## Ta2V3Ge(10-11) surface in P63/mmc, No. 194
DFT-r2SCAN results
surface energy: 2.67 J m-2

## spinel Y2CdSe4(100) surface in Fd-3m, No. 227, another cut
DFT-r2SCAN results
remark: may be polar
surface energy: 0.65 J m-2

## Cr3Si-type Nb3Os(310) surface
DFT-r2SCAN results
surface energy: 2.90 J m-2

## Pt3Be2 in P-3m1, (11-22) surface
DFT-r2SCAN results
surface energy: 2.23 J m-2